Calculated properties

r2SCAN, with independent particles run on MoRu2 in C2/m, monoclinic finished: film's extinction coefficient k at 193 nm = 2.89, film's refractive index n at 193 nm = 0.85, thickness for an optical density of 3 at 193 nm = 39 nm
r2SCAN+rVV10, with independent particles run on SrRhBi2 in Immm, orthorhombic finished: film's extinction coefficient k at 193 nm = 1.92, film's refractive index n at 193 nm = 1.30, thickness for an optical density of 3 at 193 nm = 58 nm
r2SCAN, with independent particles run on Zr5Sn3P in P6_3/mcm, hexagonal finished: film's extinction coefficient k at 193 nm = 2.40, film's refractive index n at 193 nm = 1.76
r2SCAN+rVV10, with independent particles run on HgZnSn2Sb4 in I-4, tetragonal finished: film's extinction coefficient k at 193 nm = 2.05, film's refractive index n at 193 nm = 0.85, thickness for an optical density of 3 at 193 nm = 56 nm
r2SCAN, with independent particles run on LiTi3N4 in Cmmm, orthorhombic finished: film's extinction coefficient k at 193 nm = 1.78, film's refractive index n at 193 nm = 2.47, thickness for an optical density of 3 at 193 nm = 58 nm
r2SCAN, with independent particles run on Al7C3N3 in P6_3mc, hexagonal finished: film's extinction coefficient k at 193 nm = 1.42, film's refractive index n at 193 nm = 3.01, thickness for an optical density of 3 at 193 nm = 71 nm
r2SCAN with the gap of HSE06, with independent particles run on In4GeSb2Te in I-42m, tetragonal finished: film's extinction coefficient k at 193 nm = 2.18, film's refractive index n at 193 nm = 0.93
r2SCAN+U with the gap of HSE06, with independent particles run on KVO2(SO4) in P2_1/c, monoclinic finished: film's extinction coefficient k at 193 nm = 0.60, film's refractive index n at 193 nm = 1.99
r2SCAN, with independent particles run on Mg3Pd4Bi in Im-3m finished: film's extinction coefficient k at 193 nm = 1.48, film's refractive index n at 193 nm = 1.21
r2SCAN, with independent particles run on NbNiAs2 in Pnma finished: film's extinction coefficient k at 193 nm = 2.58, film's refractive index n at 193 nm = 1.66, thickness for an optical density of 3 at 193 nm = 41 nm
r2SCAN+rVV10, with independent particles run on In2BiTe in R-3m finished: film's extinction coefficient k at 193 nm = 1.81, film's refractive index n at 193 nm = 1.13, thickness for an optical density of 3 at 193 nm = 62 nm
r2SCAN, with independent particles run on ErV4Al8 in I4/mmm, tetragonal finished: film's extinction coefficient k at 193 nm = 2.69, film's refractive index n at 193 nm = 1.50
r2SCAN, with independent particles run on Tm3MgIr4 in R-3m, rhombohedral finished: film's extinction coefficient k at 193 nm = 2.22, film's refractive index n at 193 nm = 1.60, thickness for an optical density of 3 at 193 nm = 49 nm
r2SCAN, with independent particles run on TiMnZnGa in Pmmm, orthorhombic finished: film's extinction coefficient k at 193 nm = 2.58, film's refractive index n at 193 nm = 1.57
r2SCAN, with independent particles run on Au4Cd10As in R-3m, rhombohedral finished: film's extinction coefficient k at 193 nm = 1.35, film's refractive index n at 193 nm = 0.73
r2SCAN, with independent particles run on GdAgBi2 in P4/nmm finished: film's extinction coefficient k at 193 nm = 2.00, film's refractive index n at 193 nm = 1.31